Relaxed structures from a DFT study of Rh on Zn's site in MgZnSe2 (P-4m2)

They can include metastable forms and reference structures, such as a clean host or a free molecule. Learned potentials proposed many of the starting structures, and made any amorphous part.

A periodic cell (Mg12RhSe24Zn11, charge +1, atomic moments summing to 1.6 μB), relaxed in r2SCAN+rVV10 with forces of up to 0.10 eV/Å left:
48
Lattice="-4.0806 -8.1612 -5.8158 4.0806 -8.1612 5.8158 -8.1612 4.0806 5.8158" pbc="T T T"
Mg -4.08 -8.159 -5.788
Rh -2.055 -6.118 -2.915
Zn -6.258 -6.107 -2.814
Se -2.064 -8.232 -1.672
Se -2.071 -4.005 -1.666
Se -2.035 -12.273 -1.509
Se -6.141 -8.191 -1.543
Se -6.172 -4.041 -1.498
Mg 0.011 -12.217 0.021
Mg -8.142 -8.189 0.022
Mg -4.104 -8.164 -0.037
Mg -4.107 -4.104 -0.032
Mg -8.178 -4.084 0.071
Se -4.085 -10.184 1.51
Se -0.048 -10.152 1.499
Se -8.117 -6.152 1.535
Se -4.054 -6.138 1.492
Se -0.016 -6.134 1.489
Se -4.044 -2.06 1.489
Se -0.011 -2.086 1.473
Se -0.082 -14.264 1.644
Se -8.098 -2.027 1.663
Zn -10.197 -6.262 2.806
Zn -6.111 -10.193 2.919
Zn -2.071 -10.175 2.912
Zn -6.072 -6.161 2.912
Zn -2.035 -6.13 2.906
Zn -2.019 -2.067 2.892
Zn -5.975 -2.051 2.985
Se -6.114 -12.206 4.342
Se -6.102 -8.177 4.332
Se -2.061 -8.158 4.31
Se 2.033 -8.121 4.317
Se -6.078 -4.114 4.29
Se -2.027 -4.09 4.271
Se -6.087 0.008 4.301
Mg -8.16 -4.063 5.742
Mg -8.168 -0.036 5.748
Mg -0.022 -8.147 5.826
Mg -4.042 -4.072 5.82
Mg -0.011 -4.069 5.815
Mg -4.077 -8.132 5.869
Se -0.035 -6.103 7.347
Se -4.058 -6.086 7.369
Se -4.071 -2.052 7.362
Zn -6.145 -5.969 8.632
Zn -6.129 -2.041 8.692
Zn -2.037 -6.087 8.777

A periodic cell (Mg12RhSe24Zn11, charge +1, atomic moments summing to 3.2 μB), relaxed in r2SCAN+rVV10 with forces of up to 0.12 eV/Å left:
48
Lattice="-4.0806 -8.1612 -5.8158 4.0806 -8.1612 5.8158 -8.1612 4.0806 5.8158" pbc="T T T"
Zn -6.182 -6.122 -2.855
Rh -2.045 -6.118 -2.916
Se -2.042 -8.209 -1.555
Se -2.051 -12.252 -1.53
Se -6.118 -8.172 -1.519
Se -6.11 -4.063 -1.518
Se -2.05 -4.031 -1.547
Mg -8.158 -8.162 0.005
Mg -4.101 -8.156 0.024
Mg -8.163 -4.095 -0.023
Mg -4.102 -4.085 0.038
Se -0.051 -14.278 1.548
Se -4.069 -10.204 1.516
Se -0.014 -10.214 1.518
Se -8.154 -6.112 1.524
Se -4.074 -6.124 1.536
Se -0.014 -6.125 1.532
Se -4.069 -2.032 1.528
Se -0.018 -2.029 1.518
Se -8.115 -2.033 1.559
Zn -6.115 -10.2 2.88
Zn -2.048 -10.193 2.905
Zn -10.208 -6.18 2.859
Zn -6.116 -6.129 2.907
Zn -2.044 -6.122 2.924
Zn -2.041 -2.05 2.919
Zn -6.053 -2.041 2.962
Se -6.113 -12.226 4.279
Se -6.118 -8.174 4.278
Se -2.034 -8.169 4.294
Se 2.032 -8.144 4.29
Se -6.123 -4.096 4.294
Se -2.044 -4.083 4.291
Se -6.122 0.012 4.298
Mg -0.003 -8.152 5.823
Mg -8.159 -8.144 5.775
Mg -4.082 -8.133 5.786
Mg -8.143 -4.08 5.833
Mg -4.077 -4.081 5.818
Mg -0.008 -4.08 5.814
Mg -8.145 -0.006 5.835
Se -4.075 -6.125 7.348
Se -0.004 -6.114 7.347
Se -4.081 -2.041 7.338
Zn -6.13 -6.059 8.684
Zn -2.036 -6.115 8.73
Zn -6.117 -2.037 8.707
Mg -4.075 -4.096 11.595

A periodic cell (Mg12RhSe24Zn11, charge +3), relaxed in r2SCAN+rVV10:
48
Lattice="-4.0806 -8.1612 -5.8158 4.0806 -8.1612 5.8158 -8.1612 4.0806 5.8158" pbc="T T T"
Rh -2.055 -6.121 -2.878
Zn -6.234 -6.103 -2.77
Se -2.081 -8.134 -1.661
Se -2.043 -4.106 -1.659
Se -2.034 -12.25 -1.497
Se -6.141 -8.187 -1.544
Se -6.125 -4.036 -1.498
Mg -4.171 -8.149 0.04
Mg -8.189 -4.119 -0.002
Mg -4.135 -4.127 0.05
Se -4.055 -10.196 1.508
Se -0.022 -10.194 1.538
Se -8.143 -6.12 1.54
Se -4.061 -6.141 1.545
Se -4.113 -2.06 1.515
Se -0.058 -2.054 1.522
Se -0.018 -6.136 1.567
Se 0.034 -14.266 1.666
Se -8.228 -2.027 1.689
Zn -10.215 -6.274 2.775
Zn -6.107 -10.195 2.868
Zn -2.07 -10.168 2.922
Zn -6.097 -6.153 2.917
Zn -2.091 -2.083 2.928
Zn -2.052 -6.14 2.959
Zn -6.008 -2.056 3.061
Se -6.095 -12.213 4.28
Se -6.109 -8.185 4.283
Se -2.046 -8.18 4.335
Se 2.052 -8.154 4.336
Se -6.142 -4.125 4.305
Se -2.059 -4.094 4.297
Se -6.117 0.027 4.29
Mg -0.011 -8.16 5.843
Mg -8.115 -8.097 5.785
Mg -4.107 -8.094 5.796
Mg -8.137 -4.055 5.846
Mg -4.08 -4.071 5.822
Mg -0.024 -4.061 5.808
Mg -4.081 -0.016 5.841
Mg -8.103 4.032 5.791
Mg -8.108 -0.049 5.851
Se 0.045 -6.1 7.332
Se -4.03 -6.112 7.367
Se -4.083 -2.047 7.357
Zn -6.1 -5.965 8.604
Zn -1.979 -6.091 8.736
Zn -6.107 -2.047 8.711

A periodic cell (Mg12RhSe24Zn11, charge -1, atomic moments summing to 1.7 μB), relaxed in r2SCAN+rVV10:
48
Lattice="-4.0806 -8.1612 -5.8158 4.0806 -8.1612 5.8158 -8.1612 4.0806 5.8158" pbc="T T T"
Zn -2.02 -10.167 -2.871
Zn -6.276 -6.119 -2.884
Se -2.041 -8.107 -1.596
Se -2.059 -4.131 -1.598
Se -2.05 -12.24 -1.533
Se -6.14 -8.173 -1.509
Se -6.165 -4.072 -1.519
Mg -4.04 -8.148 -0.056
Mg -4.062 -4.099 -0.063
Mg -0.049 -4.093 -0.065
Mg -0.031 -12.259 0.033
Mg -4.073 -12.242 0.01
Mg -0.054 0.023 0.035
Mg -8.145 -8.159 0.052
Mg -8.151 -4.045 0.077
Se -0.261 -14.278 1.511
Se -4.099 -10.185 1.515
Se -0.038 -10.175 1.502
Se -4.073 -6.123 1.515
Se 0.006 -6.121 1.501
Se -3.963 -2.062 1.498
Se 0.049 -2.065 1.499
Se -7.91 -2.025 1.548
Se -8.122 -6.122 1.563
Rh -10.214 -2.037 2.548
Zn -6.109 -10.201 2.946
Zn -2.059 -10.202 2.903
Zn 1.977 -10.234 2.939
Zn -6.081 -6.127 2.942
Zn -2.024 -6.118 2.887
Zn 2.027 -6.124 2.912
Zn -5.946 -2.045 2.931
Zn -1.955 -2.036 2.903
Se -6.11 -8.17 4.345
Se 2.005 -8.163 4.284
Se -2.049 -8.149 4.278
Se -6.068 -4.087 4.324
Se -2.023 -4.082 4.289
Se -6.085 -0.003 4.33
Se -6.131 -12.22 4.359
Mg -0.022 -8.162 5.824
Mg -8.194 -4.07 5.752
Mg -4.051 -8.175 5.874
Mg -4.043 -4.093 5.85
Se -0.128 -6.118 7.348
Se -4.116 -6.114 7.382
Se -4.069 -2.05 7.374
Zn -2.107 -6.11 8.792

A periodic cell (Mg12RhSe24Zn11, charge -3), relaxed in r2SCAN+rVV10 with forces of up to 0.22 eV/Å left:
48
Lattice="-4.0806 -8.1612 -5.8158 4.0806 -8.1612 5.8158 -8.1612 4.0806 5.8158" pbc="T T T"
Mg -4.026 -8.157 -5.694
Zn -6.085 -6.115 -2.979
Rh -2.063 -6.165 -1.804
Se -2.085 -3.694 -1.651
Se -2.091 -8.636 -1.645
Se -6.08 -8.195 -1.606
Se -1.976 -12.259 -1.468
Se -6.12 -4.068 -1.549
Mg -3.88 -7.692 -0.256
Mg -0.223 -4.546 -0.292
Mg -0.287 -7.727 -0.243
Mg -3.909 -4.446 -0.199
Mg -4.035 -12.123 0.036
Mg -8.095 -4.008 0.088
Mg -0.004 -12.255 0.174
Se -0.015 -2.286 1.294
Se -0.07 -9.976 1.369
Se -4.042 -2.193 1.426
Se -4.077 -10.02 1.48
Se -8.063 -6.193 1.461
Se 0.1 -14.3 1.665
Se 0.074 -6.121 1.729
Se -8.255 -2.075 1.708
Se -4.135 -6.105 1.756
Zn -10.238 -6.354 2.635
Zn -6.082 -2.075 2.782
Zn -1.971 -2.069 2.772
Zn -6.037 -10.175 2.926
Zn -2.025 -10.17 2.862
Zn -2.014 -6.12 3.007
Zn 2.112 -6.131 3.049
Zn -6.18 -6.112 3.091
Se -6.073 -12.231 4.331
Se -1.999 -4.022 4.324
Se -6.1 -0.054 4.277
Se -6.132 -8.187 4.417
Se -2.041 -8.185 4.375
Se 2.115 -8.163 4.352
Se -6.161 -4.016 4.371
Mg -4.014 -0.053 5.743
Mg 0.044 -8.229 5.842
Mg -4.068 -4.03 5.799
Mg -4.069 -8.264 5.96
Se -4.022 -6.068 7.298
Se -0.019 -6.1 7.306
Se -4.045 -2.026 7.382
Zn -6.193 -5.926 8.499
Zn -2.025 -6.13 8.775

A periodic cell (Mg12RhSe24Zn11, charge -2, atomic moments summing to 0.9 μB), relaxed in r2SCAN+rVV10 with forces of up to 0.13 eV/Å left:
48
Lattice="-4.0806 -8.1612 -5.8158 4.0806 -8.1612 5.8158 -8.1612 4.0806 5.8158" pbc="T T T"
Zn -1.99 -10.201 -2.767
Zn -6.28 -6.145 -2.809
Se -2.044 -4.131 -1.715
Se -2.026 -8.072 -1.641
Se -6.141 -8.222 -1.468
Se -6.176 -4.074 -1.502
Se -1.872 -12.244 -1.413
Mg -3.98 -8.18 -0.073
Mg -0.058 -8.172 -0.077
Mg -4.015 -4.094 -0.131
Mg -0.092 -4.135 -0.083
Mg -3.968 -12.28 0.015
Mg -8.161 -8.173 0.065
Mg -8.203 -4.033 0.059
Mg -0.054 -0.026 0.063
Se -0.332 -14.365 1.53
Se -4.096 -10.212 1.507
Se -0.064 -10.141 1.549
Se -8.16 -6.11 1.517
Se -4.02 -6.106 1.452
Se 0.008 -6.14 1.528
Se -7.824 -2.075 1.535
Se -3.955 -2.092 1.507
Se 0.08 -2.126 1.517
Rh -10.205 -1.619 2.017
Zn -6.07 -6.067 2.797
Zn -6.133 -10.188 2.894
Zn -2.03 -6.179 2.931
Zn -1.935 -2.061 2.896
Zn -2.092 -10.152 2.96
Zn 1.962 -10.155 2.966
Zn 2.026 -6.064 2.98
Zn -5.929 -2.055 2.982
Se -6.124 -8.096 4.147
Se -6.167 -12.205 4.332
Se 1.962 -8.125 4.344
Se -6.052 -4.119 4.321
Se -1.958 -4.104 4.305
Se -6.097 0.005 4.337
Se -2.211 -8.145 4.387
Mg -0.115 -8.182 5.839
Mg -4.01 -4.108 5.821
Mg -7.789 -8.262 6.095
Mg -4.452 -8.252 6.064
Se -4.138 -6.075 7.391
Se -0.12 -6.142 7.383
Se -4.108 -2.075 7.355
Zn -2.13 -6.106 8.773

A periodic cell (Mg12RhSe24Zn11, atomic moments summing to 2.5 μB), relaxed in r2SCAN+rVV10 with forces of up to 0.11 eV/Å left:
48
Lattice="-4.0806 -8.1612 -5.8158 4.0806 -8.1612 5.8158 -8.1612 4.0806 5.8158" pbc="T T T"
Zn -6.147 -6.119 -2.909
Rh -2.043 -6.121 -2.902
Se -2.046 -12.25 -1.527
Se -6.127 -8.163 -1.532
Se -2.046 -8.218 -1.503
Se -6.129 -4.077 -1.531
Se -2.047 -4.021 -1.505
Mg -8.155 -8.165 0.003
Mg -4.098 -8.166 0.005
Mg -8.159 -4.089 0.001
Mg -4.099 -4.077 0.004
Se -0.054 -14.278 1.498
Se -4.087 -10.206 1.528
Se -0.007 -10.198 1.525
Se -8.152 -6.126 1.526
Se -4.079 -6.121 1.522
Se 0 -6.122 1.521
Se -8.108 -2.037 1.507
Se -4.071 -2.037 1.526
Se 0.004 -2.041 1.523
Zn -6.121 -10.202 2.916
Zn -2.047 -10.198 2.905
Zn 2.033 -10.171 2.898
Zn -10.195 -6.145 2.895
Zn -6.113 -6.124 2.911
Zn -2.037 -6.121 2.903
Zn -6.096 -2.04 2.919
Zn -2.031 -2.042 2.905
Se -6.121 -12.239 4.296
Se -6.117 -8.161 4.295
Se -2.042 -8.159 4.285
Se 2.03 -8.147 4.291
Se -6.11 -4.085 4.292
Se -2.039 -4.081 4.284
Se -6.114 0.002 4.295
Mg -0.01 -8.159 5.816
Mg 4.074 -8.169 5.808
Mg -8.164 -8.148 5.806
Mg -4.076 -8.146 5.818
Mg -8.151 -4.083 5.814
Mg -4.072 -4.078 5.818
Mg -0.004 -4.079 5.814
Mg -8.154 0.001 5.816
Se -4.079 -6.111 7.348
Se -0.017 -6.118 7.338
Se -4.077 -2.041 7.345
Zn -2.044 -6.119 8.734
Zn -6.119 -2.038 8.718

A periodic cell (Mg12RhSe24Zn11, charge +2, atomic moments summing to 0.8 μB), relaxed in r2SCAN+rVV10:
48
Lattice="-4.0806 -8.1612 -5.8158 4.0806 -8.1612 5.8158 -8.1612 4.0806 5.8158" pbc="T T T"
Zn -6.294 -6.106 -2.785
Se -2.057 -8.088 -1.679
Se -2.057 -4.15 -1.675
Se -2.04 -12.23 -1.525
Se -6.143 -8.186 -1.542
Se -6.152 -4.031 -1.512
Mg -4.094 -12.219 -0.006
Mg -8.142 -8.181 0.036
Mg -4.132 -8.13 -0.014
Mg -8.169 -4.103 0.028
Mg -4.126 -4.133 -0.005
Se -4.07 -10.171 1.492
Se -0.046 -10.164 1.495
Se -8.112 -6.128 1.545
Se -4.06 -6.135 1.527
Se -0.009 -6.127 1.526
Se -4.027 -2.069 1.479
Se -0.02 -2.071 1.474
Se -0.096 -14.264 1.642
Se -8.075 -2.03 1.671
Zn -10.199 -6.224 2.77
Rh -10.209 -2.037 2.777
Zn -6.099 -10.193 2.893
Zn -2.077 -10.162 2.904
Zn -6.073 -6.156 2.935
Zn -2.038 -6.128 2.925
Zn -2.023 -2.071 2.909
Zn -5.921 -2.058 3.006
Se -6.103 -12.203 4.32
Se -6.098 -8.189 4.321
Se -2.045 -8.165 4.309
Se 2.033 -8.163 4.298
Se -6.076 -4.11 4.3
Se -2.034 -4.088 4.279
Se -6.075 0.008 4.291
Mg -0.013 -8.152 5.826
Mg -8.15 -8.115 5.795
Mg -4.069 -8.115 5.827
Mg -4.039 -4.075 5.834
Mg -8.125 -4.035 5.779
Mg -8.121 -0.055 5.779
Mg -8.154 4.06 5.799
Se -0.021 -6.1 7.332
Se -4.048 -6.109 7.373
Se -4.07 -2.049 7.367
Zn -6.136 -6.013 8.596
Zn -6.116 -2.039 8.698
Zn -2.016 -6.089 8.766

A periodic cell (Mg12RhSe24Zn11, charge +2, atomic moments summing to 2.4 μB), relaxed in r2SCAN+rVV10:
48
Lattice="-4.0806 -8.1612 -5.8158 4.0806 -8.1612 5.8158 -8.1612 4.0806 5.8158" pbc="T T T"
Zn -6.295 -6.115 -2.778
Se -2.063 -8.214 -1.711
Se -2.071 -4.019 -1.701
Se -2.042 -12.272 -1.514
Se -6.135 -8.197 -1.526
Se -6.147 -4.035 -1.496
Mg -8.151 -8.186 0.026
Mg -4.102 -8.153 -0.019
Mg -8.172 -4.092 0.04
Mg -4.099 -4.11 -0.006
Se -4.072 -10.185 1.503
Se -0.046 -10.171 1.499
Se -8.12 -6.134 1.539
Se -4.057 -6.137 1.508
Se -0.025 -6.134 1.502
Se -4.038 -2.054 1.495
Se -0.02 -2.075 1.482
Se -0.09 -14.271 1.69
Se -8.099 -2.022 1.702
Zn -10.201 -6.274 2.797
Zn -6.105 -10.192 2.893
Zn -2.069 -10.174 2.904
Zn -6.076 -6.163 2.913
Zn -2.041 -6.128 2.915
Zn -2.023 -2.071 2.905
Rh -10.219 -2.035 2.863
Zn -5.941 -2.053 3.01
Se -6.104 -12.199 4.325
Se -6.107 -8.186 4.32
Se -2.05 -8.167 4.312
Se 2.037 -8.119 4.314
Se -6.097 -4.119 4.291
Se -2.039 -4.092 4.282
Se -6.097 0.016 4.299
Mg -8.154 -8.137 5.809
Mg -4.078 -8.117 5.831
Mg -0.011 -8.145 5.827
Mg -8.164 -4.062 5.762
Mg -4.055 -4.073 5.823
Mg -0.014 -4.067 5.813
Mg -8.167 -0.039 5.765
Mg -8.152 4.07 5.815
Se -0.026 -6.101 7.348
Se -4.056 -6.102 7.376
Se -4.074 -2.051 7.363
Zn -6.145 -5.955 8.624
Zn -6.13 -2.039 8.691
Zn -2.026 -6.085 8.768

A periodic cell (Mg12RhSe24Zn11, charge +2, atomic moments summing to 0.8 μB), relaxed in r2SCAN+rVV10 with forces of up to 0.11 eV/Å left:
48
Lattice="-4.0806 -8.1612 -5.8158 4.0806 -8.1612 5.8158 -8.1612 4.0806 5.8158" pbc="T T T"
Rh -2.094 -6.094 -2.887
Zn -6.139 -6.155 -2.843
Se -2.034 -8.093 -1.577
Se -2.037 -12.235 -1.519
Se -6.127 -8.194 -1.521
Se -6.082 -4.1 -1.516
Se -1.968 -4.132 -1.485
Mg -8.17 -4.161 -0.054
Mg -4.142 -8.15 0.048
Mg 0.039 -8.158 0.078
Mg -4.106 -4.132 0.072
Se 0.05 -14.365 1.491
Se -4.036 -10.213 1.507
Se 0.005 -10.249 1.54
Se -8.162 -6.133 1.531
Se -4.067 -6.15 1.573
Se -0.01 -6.157 1.608
Se -8.273 -2.088 1.594
Se -4.141 -2.076 1.554
Se -0.052 -2.051 1.559
Zn -10.214 -6.17 2.835
Zn -6.099 -10.218 2.855
Zn -2.037 -10.22 2.921
Zn -6.121 -6.146 2.912
Zn -2.053 -6.162 2.984
Zn -6.117 -2.073 3.015
Zn -2.098 -2.091 2.95
Se -6.088 -12.263 4.231
Se -6.115 -8.198 4.256
Se -2.043 -8.224 4.336
Se 2.037 -8.21 4.302
Se -6.152 -4.125 4.311
Se -2.057 -4.112 4.32
Se -6.129 -0.007 4.295
Mg -8.116 3.953 5.726
Mg 0.002 -8.202 5.841
Mg -8.128 -8.143 5.762
Mg -4.117 -8.144 5.785
Mg -4.094 -4.104 5.831
Mg -0.006 -4.091 5.814
Mg -4.086 -0.029 5.83
Mg -8.066 -0.047 5.932
Se -4.047 -6.16 7.35
Se 0.066 -6.141 7.328
Se -4.084 -2.065 7.348
Zn -1.984 -6.152 8.7
Zn -6.088 -6.101 8.662
Zn -6.095 -2.066 8.736

A periodic cell (Mg12RhSe24Zn11, charge +1, atomic moments summing to 1.6 μB), relaxed in r2SCAN+rVV10 with forces of up to 0.12 eV/Å left:
48
Lattice="-4.0806 -8.1612 -5.8158 4.0806 -8.1612 5.8158 -8.1612 4.0806 5.8158" pbc="T T T"
Zn -6.104 -6.174 -2.889
Se -1.99 -12.258 -1.536
Se -6.11 -8.205 -1.531
Se -2.088 -8.144 -1.503
Se -1.916 -4.153 -1.524
Se -6.05 -4.118 -1.542
Mg -8.127 -8.161 0.017
Mg -4.033 -4.154 -0.002
Mg -8.108 -4.083 -0.03
Mg -4.14 -8.188 0.058
Se 0.038 -14.393 1.496
Se 0.051 -10.261 1.501
Se -4.024 -10.249 1.517
Se 0.039 -6.165 1.549
Se -8.133 -6.099 1.524
Se -4.05 -6.15 1.549
Se -4.043 -2.094 1.497
Se 0.016 -2.08 1.531
Se -8.114 -1.984 1.502
Zn -6.07 -10.226 2.883
Zn -1.985 -10.243 2.888
Zn -2.006 -6.154 2.919
Zn -10.174 -6.144 2.867
Zn -6.099 -6.129 2.91
Rh -10.163 -2.076 2.885
Zn -2.029 -2.087 2.916
Zn -6.046 -2.047 2.923
Se -6.052 -12.262 4.26
Se -6.073 -8.185 4.259
Se -1.972 -8.211 4.265
Se 2.082 -8.227 4.264
Se -6.109 -4.089 4.283
Se -2.01 -4.116 4.288
Se -6.056 -0.005 4.272
Mg -4.022 -8.115 5.741
Mg -8.101 3.968 5.741
Mg -8.092 -8.21 5.783
Mg 0.049 -8.207 5.804
Mg -8.123 -4.097 5.828
Mg -4.053 -4.078 5.801
Mg 0.038 -4.109 5.795
Mg -8.029 -0.055 5.862
Se 0.07 -6.156 7.31
Se -4.007 -6.128 7.318
Se -4.037 -2.05 7.338
Zn -6.047 -6.153 8.651
Zn -1.964 -6.135 8.699
Zn -6.066 -2.079 8.71

A periodic cell (Mg12RhSe24Zn11, charge -1, atomic moments summing to 1.7 μB), relaxed in r2SCAN+rVV10 with forces of up to 0.12 eV/Å left:
48
Lattice="-4.0806 -8.1612 -5.8158 4.0806 -8.1612 5.8158 -8.1612 4.0806 5.8158" pbc="T T T"
Zn -6.245 -6.125 -2.913
Se -2.058 -12.248 -1.574
Se -2.012 -8.161 -1.553
Se -2.031 -4.126 -1.555
Se -6.114 -8.176 -1.535
Se -6.141 -4.087 -1.527
Mg -4.05 -4.111 -0.053
Mg -0.032 -12.245 -0.029
Mg -8.131 -8.176 0.012
Mg -4.037 -8.171 -0.049
Mg -8.142 -4.061 0.051
Se -0.283 -14.279 1.415
Se -4.094 -10.209 1.511
Se -0.02 -10.215 1.513
Se -8.131 -6.142 1.53
Se -4.067 -6.139 1.513
Se 0.005 -6.136 1.504
Se -4.021 -2.076 1.491
Se 0.023 -2.048 1.496
Se -8.041 -2.061 1.572
Rh -10.328 -2.067 2.672
Zn 2 -10.26 2.937
Zn -6.114 -10.226 2.927
Zn -2.053 -10.219 2.9
Zn -10.189 -6.091 2.911
Zn -6.095 -6.142 2.913
Zn -2.026 -6.138 2.896
Zn -6.037 -2.072 2.9
Zn -2.001 -2.046 2.881
Se -6.115 -12.254 4.322
Se -6.1 -8.184 4.311
Se -2.053 -8.175 4.285
Se 2.005 -8.181 4.263
Se -6.077 -4.111 4.309
Se -2.025 -4.091 4.274
Se -6.09 -0.028 4.316
Mg -0.011 -8.178 5.813
Mg 4.039 -8.16 5.801
Mg -8.167 -4.099 5.783
Mg -4.046 -4.116 5.829
Mg 0.015 -4.094 5.803
Mg -8.179 -0.013 5.779
Mg -4.062 -8.218 5.87
Se -0.111 -6.129 7.326
Se -4.064 -2.065 7.344
Se -4.11 -6.143 7.357
Zn -6.125 -2.061 8.709
Zn -2.097 -6.147 8.759

A periodic cell (Mg12RhSe24Zn11, charge -2, atomic moments summing to 0.9 μB), relaxed in r2SCAN+rVV10:
48
Lattice="-4.0806 -8.1612 -5.8158 4.0806 -8.1612 5.8158 -8.1612 4.0806 5.8158" pbc="T T T"
Zn -5.95 -6.11 -3.061
Se -1.997 -12.202 -1.553
Se -6.079 -8.115 -1.58
Se -6.063 -4.103 -1.634
Se -1.99 -8.087 -1.542
Se -2.094 -3.999 -1.423
Mg -8.161 -4.198 -0.219
Mg -4.028 -8.086 -0.075
Mg -4.052 -12.212 -0.049
Mg -4.124 -3.921 0.062
Se -7.945 -2.134 1.085
Se 0.207 -14.26 1.519
Se 0.03 -10.189 1.512
Se -4.056 -10.149 1.467
Se -8.161 -6.121 1.452
Se -4.069 -6.063 1.493
Se 0.037 -6.072 1.495
Se 0.063 -1.988 1.51
Se -4.136 -1.959 1.604
Zn -6.099 -10.17 2.843
Zn -6.132 -6.057 2.835
Zn -2.05 -1.976 2.764
Zn -2.016 -10.184 2.882
Zn 2.058 -10.229 2.944
Zn -2.013 -6.061 2.863
Zn -10.162 -6.014 2.926
Rh -9.666 -1.883 2.931
Zn -7.264 -1.978 3.441
Se -6.157 -12.255 4.144
Se -6.139 -8.116 4.194
Se -1.986 -8.108 4.219
Se -2.014 -4.023 4.249
Se 2.075 -8.122 4.265
Se -6.133 -4.063 4.27
Se -6.114 0.073 4.263
Mg -4.079 -8.161 5.694
Mg -4.08 -4.072 5.748
Mg -4.055 0.002 5.732
Mg -8.113 -12.17 5.81
Mg -8.127 -8.185 5.825
Mg 0.034 -8.208 5.819
Mg -8.164 -4.075 5.802
Mg -8.171 0.07 5.767
Se -4.104 -6.14 7.257
Se 0.057 -6.095 7.274
Se -4.074 -2.028 7.276
Zn -2.039 -6.143 8.594
Zn -6.103 -2.006 8.706

A periodic cell (Mg24RhSe48Zn23, charge +1, atomic moments summing to 1.6 μB), relaxed in r2SCAN+rVV10:
96
Lattice="0 8.1612 11.6317 8.1612 -12.2419 0 8.1612 12.2419 0" pbc="T T T"
Mg 8.156 -8.144 0.017
Mg 4.071 -0.013 0.028
Mg 4.08 4.094 0.026
Mg 8.159 12.231 0.018
Se 8.131 -6.094 1.506
Se 4.096 -2.069 1.509
Se 8.161 -2.039 1.502
Se 12.239 -2.037 1.504
Se 8.176 2.041 1.508
Se 12.219 2.042 1.509
Se 4.093 6.147 1.51
Se 8.162 6.12 1.515
Se 12.228 6.12 1.517
Se 8.139 10.179 1.506
Se 8.104 -10.2 1.641
Se 4.12 2.04 1.645
Zn 10.19 -5.99 2.817
Zn 10.198 10.072 2.82
Zn 6.094 -6.103 2.897
Zn 6.14 -2.06 2.891
Zn 10.199 -2.019 2.879
Rh 2.026 2.043 2.914
Zn 10.198 2.04 2.92
Zn 6.133 6.137 2.894
Zn 10.194 6.099 2.899
Zn 6.101 10.186 2.892
Zn 6.237 2.037 2.981
Zn 14.157 2.038 2.983
Se 2.03 -0.059 4.161
Se 2.028 4.142 4.165
Se 6.119 -4.079 4.288
Se 10.197 -4.049 4.285
Se 6.144 -0.024 4.288
Se 10.2 -0.003 4.284
Se 14.253 -0.023 4.291
Se 6.138 4.099 4.292
Se 10.193 4.078 4.296
Se 14.251 4.099 4.293
Se 10.193 8.136 4.294
Se 6.114 8.163 4.285
Mg 8.156 -4.076 5.813
Mg 4.089 0.007 5.767
Mg 8.178 -0.012 5.831
Mg 12.219 -0.013 5.834
Mg 4.086 4.074 5.78
Mg 8.167 4.084 5.842
Mg 12.218 4.082 5.842
Mg 16.297 4.073 5.787
Mg 4.076 8.168 5.811
Mg 8.147 8.162 5.814
Mg 12.241 8.162 5.812
Mg 8.14 12.242 5.78
Se 8.179 -6.13 7.32
Se 4.064 2.035 7.299
Se 8.164 2.028 7.348
Se 4.05 6.114 7.314
Se 8.152 6.133 7.348
Se 12.241 6.133 7.345
Se 8.16 10.216 7.32
Se 12.232 10.224 7.31
Se 8.165 14.275 7.305
Se 8.169 -2.049 7.351
Se 12.231 2.027 7.35
Se 4.069 10.192 7.355
Zn 6.116 -2.03 8.703
Zn 10.2 -2.048 8.743
Zn 6.113 2.031 8.701
Zn 10.198 2.029 8.743
Zn 2.037 6.122 8.729
Zn 6.095 6.127 8.7
Zn 10.198 6.129 8.72
Zn 14.293 6.126 8.704
Zn 6.118 10.203 8.717
Zn 10.199 10.212 8.703
Zn 6.118 14.271 8.707
Zn 10.197 14.284 8.7
Se 6.121 -0.008 10.107
Se 10.201 -0.019 10.142
Se 2.034 4.074 10.086
Se 6.1 4.078 10.067
Se 10.196 4.083 10.096
Se 14.288 4.079 10.072
Se 2.038 8.161 10.136
Se 6.092 8.166 10.108
Se 10.197 8.178 10.09
Se 14.296 8.178 10.1
Se 6.111 12.234 10.113
Se 10.199 12.249 10.083
Mg 4.076 4.059 11.599
Mg 8.139 4.099 11.589
Mg 12.249 4.098 11.595
Mg 8.154 8.16 11.61
Mg 12.237 8.162 11.611
Mg 8.166 12.247 11.618
Mg 12.23 12.248 11.619
Mg 8.152 16.303 11.601
